Simulation summary

When a neutral vacant Zr site in Gd₄Zr₃O₁₂ [P-1, #2] (Wyckoff position 2i (0.15, 0.6, 0.33), Zr-rich limit) is calculated with r2SCAN, the E_f is 15.34 eV. When a neutral vacant B site in Mo₅B₂P [I4/mcm, #140] (B-rich conditions) is calculated with r2SCAN, the E_f is 1.73 eV. When a neutral vacant In site in In₄As₃P [Pmm2, #25] (1b lattice site, (x, y, z) = (0, 0.5, 0.02), In-rich chemical potential limit) is calculated with r2SCAN+rVV10 (remark: ends as As on In's site beside a vacancy of As), the E_f is 3.46 eV. We ran r2SCAN on a neutral vacant Rh site in Rh₂Sn [Pnma, #62] (Rh-rich growth conditions, 4c site at fractional coordinates (0.17, 0.25, 0.57)) and found that its E_f is 0.56 eV. When a neutral O vacancy in Y3TaO7 [C2221] (site 4b at 0 0.43 0.25, O-rich) is calculated with r2SCAN, the E_f is 6.29 eV. When a neutral vacant O site in Y₂P₄O₁₃ [C222₁, #20] (4b lattice site, (x, y, z) = (0, 0.41, 0.25), O-rich chemical potential limit) is calculated with r2SCAN, the E_f is 3.52 eV. We ran r2SCAN on a neutral vacant Zn site in Zn₂Si₂As₃P [C2, #5] (Zn-rich conditions) and found that its E_f is 2.76 eV. When a neutral vacant Sr site in SrV₁₃O₁₈ [P1, #1] (Sr-rich conditions) is calculated with r2SCAN+U, the E_f is 4.87 eV. We ran r2SCAN on a neutral vacant Al site in V₇Al₄₅ [C2/m, #12] (Wyckoff position 8j (0.07, 0.32, 0.99), Al-rich limit) and found that its E_f is 1.14 eV. When a neutral vacant Se site in CuIn₂PSe₂ [I-4m2, #119] (Se-rich conditions) is calculated with r2SCAN+rVV10, the E_f is 2.50 eV. When a neutral O vacancy in Al11O15N [P1] (site 1a at 0.04 0.49 0.23, O-rich) is calculated with r2SCAN, the E_f is 6.94 eV. We ran r2SCAN on a neutral vacant O site in Y₄MnOSe₆ [P6₃mc, #186] (O-rich conditions) and found that its E_f is 6.85 eV. When a neutral P vacancy in Hg2GeSiP4 [I-4] (P-rich) is calculated with r2SCAN, the E_f is 1.99 eV. We ran r2SCAN on a neutral Ga vacancy in MgNi6Ga5 [Cmmm] (site 4j at 0 0.34 0.5, Ga-rich) (remark: ends as Ni on Ga's site beside a vacancy of Ni) and found that its E_f is 0.91 eV. When a neutral vacant Al site in Mg₃Mo₂Al₁₈ [Fd-3m, #227] (48f position, fractional coordinates 0.48, 0.12, 0.12, aluminum-rich environment) is calculated with r2SCAN, the E_f is 0.81 eV. When a neutral vacant Se site in α-Bi₂O₂(SeO₃) (Se-rich conditions) is calculated with r2SCAN+rVV10, the E_f is 4.95 eV.